DFT results

Calculations on the (100) surface of Ru6Pt (space group C2/m) (13.3 Å film) with HSE06 (remark: doubtful: it includes the strain energy of another functional's geometry) yield a surface energy of 2.95 J/m2.
With PBEsol, we obtain for the (1 0 0) surface of AgCuIn2Te4 (space group I-42m) (9.5 Å film) a surface energy of 0.70 J/m2.